DFT results

crystal & space group & system & functional & linear thermal expansivity α averaged over 300–1600 K in MD with a foundation potential [×10⁻⁶ K⁻¹] \\
\hline
Ir$_{2}$NbAl & P4/mmm & temperature: 1600 & PET-MAD, by classical dynamics & 8.6 \\
Sc$_{5}$O$_{2}$ & C2/m & temperature: 1600 & PET-MAD, by classical dynamics & 19.6 \\
Hf$_{4}$CN & I4$_{1}$md & temperature: 1600 & PET-MAD, by classical dynamics & 8.0 \\